First-principles data

Q: What does transition-state theory on optB88-vdW//r2SCAN+rVV10 give for the reaction O-H* + MoCl5 → O-MoCl4* + HCl at a full inhibitor layer of bis(dimethylamino)dimethylsilane (bound by SiMe2(NMe2)2 + H* → SiC4H12N* + C2H7N; 2.0 per nm²) on amorphous TiO2 film surface with an areal OH density of 4.1/nm² (lateral cell area 1.46 nm², under 10 Pa of gas) (remark: not checked against measurements; one patch of a glass that a learned potential made; the adsorbed precursor is ionized, so this holds only at about one per cell; with estimated vibrations)?
A: The log10 of net reaction events per site per second at 250 °C, disregarding competing reactions is 3.3, the log10 of net reaction events per site per second at 400 °C, disregarding competing reactions is 2.6 and the log10 of net reaction events per site per second at 550 °C, disregarding competing reactions is 2.1.

Q: What does transition-state theory on HSE06-D3(BJ)//r2SCAN+rVV10 give for the reaction O-H* + Ru(EtCp)2 → O-Ru(EtCp)* + EtCpH (Ru(EtCp)2 = bis(ethylcyclopentadienyl)ruthenium) at a full inhibitor layer of butyl(dimethylamino)dimethylsilane (bound by SiMe2(nBu)(NMe2) + H* → SiC6H15* + C2H7N; 2.1 per nm²), less one molecule per cell, on amorphous SiO2 film surface with an areal OH density of 4.1/nm² (lateral cell area 1.45 nm², under 10 Pa of gas) (remark: not checked against measurements; an unconfirmed saddle; one patch of a glass that a learned potential made; the separated products may be too high; the slab has a lower form; with estimated vibrations)?
A: The log10 of net reaction events per site per second at 150 °C, disregarding competing reactions is -20.2, the log10 of net reaction events per site per second at 250 °C, disregarding competing reactions is -16.1 and the log10 of net reaction events per site per second at 350 °C, disregarding competing reactions is -13.3.

Task: estimate the transition-state theory on HSE06-D3(BJ)//r2SCAN+rVV10 result for the reaction N-H* + Ru(tmm)(CO)3 → N-Ru(CO)3(tmm·H)* (Ru(tmm)(CO)3 = tricarbonyl(trimethylenemethane)ruthenium) at a full inhibitor layer of methanesulfonic acid (bound by MeSO3H + NH2* → CH3SO3* + NH3; 3.4 per nm²) on amorphous Si3N4, surface groups: 4.3 NH2/nm² + 4.3 NH/nm² (lateral cell area 1.16 nm², under 10 Pa of gas) (remark: not checked against measurements; a higher saddle may lie on the way; from a constrained structure, not a true saddle; its edge-sharing tetrahedra may be unusually reactive; one patch of a glass that a learned potential made; the product can fall back, so it assumes a further step that takes 1 s; the slab has a lower form; the true top may be higher; with estimated vibrations).
Answer: log10 of net reaction events per site per second at 150 °C, disregarding competing reactions -29.3, log10 of net reaction events per site per second at 250 °C, disregarding competing reactions -23.8 and log10 of net reaction events per site per second at 350 °C, disregarding competing reactions -21.0

Task: estimate the transition-state theory on optB88-vdW//r2SCAN+rVV10 result for the reaction CoCp2 → Co(C5H5)* + C5H5* (CoCp2 = bis(cyclopentadienyl)cobalt) at a full inhibitor layer of acetylacetone (enol) (bound by Hacac → C5H7O2* + ½ H2; 2.7 per nm²) on pristine Cu(111) (lateral cell area 1.48 nm², under 10 Pa of gas) (remark: not checked against measurements; a spectator ligand has slipped on or left its metal; from a constrained structure, not a true saddle; the inhibitors move aside, over an unknown barrier; the product can fall back, so it assumes a further step that takes 1 s; with estimated vibrations).
Answer: log10 of net reaction events per site per second at 150 °C, disregarding competing reactions -11.5, log10 of net reaction events per site per second at 250 °C, disregarding competing reactions -11.4 and log10 of net reaction events per site per second at 350 °C, disregarding competing reactions -11.9

Task: estimate the transition-state theory on HSE06-D3(BJ)//r2SCAN+rVV10 result for the reaction Ru(EtCp)2 → C14H17Ru* + H* (by C-H scission, and then H2O leaves to the gas; Ru(EtCp)2 = bis(ethylcyclopentadienyl)ruthenium) at a full inhibitor layer of (dimethylamino)trimethylsilane (bound by SiMe3(NMe2) + H* → SiC3H9* + C2H7N; 2.8 per nm²), less one molecule per cell, on Cu2O(100) with 5.6 bridging OH/nm² (model of native copper oxide) (lateral cell area 1.43 nm², under 10 Pa of gas) (remark: not checked against measurements; from a constrained structure, not a true saddle; the highest top is that of the by-product's leaving; the true top may be higher; with estimated vibrations).
Answer: log10 of net reaction events per site per second at 150 °C, disregarding competing reactions -12.9, log10 of net reaction events per site per second at 250 °C, disregarding competing reactions -10.7 and log10 of net reaction events per site per second at 350 °C, disregarding competing reactions -9.2

Task: estimate the transition-state theory on r2SCAN+rVV10 result for the reaction [C4H7O]* + RuCp2 → C5H5* + [C4H7O]Ru(C5H5)* (RuCp2 = bis(cyclopentadienyl)ruthenium) at a full inhibitor layer of butanal (bound by butanal → C4H7O* + ½ H2; 5.6 per nm²), less one molecule per cell, on bare TiN(100) (1.78 nm² cell, gas at 10 Pa) (remark: not checked against measurements; from a constrained structure, not a true saddle; the constraint may raise the top; the product can fall back, so it assumes a further step that takes 1 s; with estimated vibrations).
Answer: log10 of net reaction events per site per second at 150 °C, disregarding competing reactions -33.4, log10 of net reaction events per site per second at 250 °C, disregarding competing reactions -27.0 and log10 of net reaction events per site per second at 350 °C, disregarding competing reactions -23.9

Q: What does transition-state theory on optB88-vdW//r2SCAN+rVV10 give for the reaction HfCp(NMe2)3 → HfCp(NMe2)3* (between the inhibitors; HfCp(NMe2)3 = (cyclopentadienyl)tris(dimethylamido)hafnium) at a full inhibitor layer of 1,3-dimethylimidazol-2-ylidene (bound by IMe + H* → C5H9N2*; 0.8 per nm²) on amorphous HfO2 with 6.7 OH per nm² (1.19 nm² cell, gas at 10 Pa) (remark: not checked against measurements; from a constrained structure, not a true saddle; one patch of a glass that a learned potential made; the product can fall back, so it assumes a further step that takes 1 s; the top may be a constrained point on the way into the layer; with estimated vibrations)?
A: The log10 of net reaction events per site per second at 150 °C, disregarding competing reactions is 1.9, the log10 of net reaction events per site per second at 250 °C, disregarding competing reactions is -2.3 and the log10 of net reaction events per site per second at 350 °C, disregarding competing reactions is -5.2.

Q: What does transition-state theory on r2SCAN+rVV10 give for the reaction Ru(tmm)(CO)3 → Ru(tmm)(CO)2* + CO* (Ru(tmm)(CO)3 = tricarbonyl(trimethylenemethane)ruthenium) at a full inhibitor layer of ethanol (bound by EtOH → C2H5O* + ½ H2; 4.2 per nm²) on pristine Pt(111) (lateral cell area 1.67 nm², under 10 Pa of gas) (remark: not checked against measurements; from a constrained structure, not a true saddle; the reference layer relaxed to a lower form; the top may be a constrained point on the way into the layer; with estimated vibrations)?
A: The log10 of net reaction events per site per second at 150 °C, disregarding competing reactions is -16.1, the log10 of net reaction events per site per second at 250 °C, disregarding competing reactions is -13.4 and the log10 of net reaction events per site per second at 350 °C, disregarding competing reactions is -11.5.

Task: estimate the transition-state theory on r2SCAN+rVV10 result for the reaction O-H* + MoCl5 → O-MoCl4* + HCl at a full inhibitor layer of trimethoxy(propyl)silane (bound by Si(nPr)(OMe)3 + H* → SiC5H13O2* + CH4O; 2.3 per nm²) on hydroxylated m-ZrO2(-111) with 4.5 × 10¹⁴ bridging OH/cm² (lateral cell area 1.33 nm², under 10 Pa of gas) (remark: not checked against measurements; a higher saddle may lie on the way; a product has no bond to the surface, and might desorb; a surface atom is drawn up, over an unknown barrier; from a constrained structure, not a true saddle; other bonds change too; with estimated vibrations).
Answer: log10 of net reaction events per site per second at 250 °C, disregarding competing reactions -23.8, log10 of net reaction events per site per second at 400 °C, disregarding competing reactions -18.6 and log10 of net reaction events per site per second at 550 °C, disregarding competing reactions -15.2

Task: estimate the transition-state theory on HSE06-D3(BJ)//r2SCAN+rVV10 result for the reaction Mo(CO)6 → Mo(CO)5* + CO at a full inhibitor layer of butylphosphonic acid (bound by BuPO3H2 + OH* → PC4H10O3* + H2O; 5.4 per nm²), less one molecule per cell, on amorphous Al2O3 film surface with an areal OH density of 7.2/nm² (lateral cell area 1.11 nm², under 10 Pa of gas) (remark: not checked against measurements; from a constrained structure, not a true saddle; one patch of a glass that a learned potential made; the final products' energy is unknown; the reference layer relaxed to a lower form; the slab has a lower form; with estimated vibrations).
Answer: log10 of net reaction events per site per second at 150 °C, disregarding competing reactions -57.0, log10 of net reaction events per site per second at 250 °C, disregarding competing reactions -46.2 and log10 of net reaction events per site per second at 350 °C, disregarding competing reactions -38.8

Q: What does transition-state theory on r2SCAN+rVV10 give for the reaction HfCl4 → HfCl3* + Cl* at a full inhibitor layer of aniline (bound by aniline → C6H6N* + ½ H2; 1.9 per nm²) on pristine Ru(0001) (lateral cell area 1.57 nm², under 10 Pa of gas) (remark: not checked against measurements; the product can fall back, so it assumes a further step that takes 1 s; with estimated vibrations)?
A: The log10 of net reaction events per site per second at 150 °C, disregarding competing reactions is 3.1, the log10 of net reaction events per site per second at 250 °C, disregarding competing reactions is 2.6 and the log10 of net reaction events per site per second at 350 °C, disregarding competing reactions is 2.3.

Task: estimate the transition-state theory on rev-vdW-DF2//r2SCAN+rVV10 result for the reaction Zr(NMe2)4 → C8H23N4Zr* + H* (by C-H scission; Zr(NMe2)4 = tetrakis(dimethylamido)zirconium) at a full inhibitor layer of butanethiol (bound by BuSH → C4H9* + S* + ½ H2; 2.7 per nm²), less one molecule per cell, on pristine W(110) (lateral cell area 1.48 nm², under 10 Pa of gas) (remark: not checked against measurements; assumes that the H is carried off; from a constrained structure, not a true saddle; its electronic state is in doubt; other bonds change too; the top may be a constrained point on the way into the layer; with estimated vibrations).
Answer: log10 of net reaction events per site per second at 150 °C, disregarding competing reactions 2.4, log10 of net reaction events per site per second at 250 °C, disregarding competing reactions 0.6 and log10 of net reaction events per site per second at 350 °C, disregarding competing reactions -0.6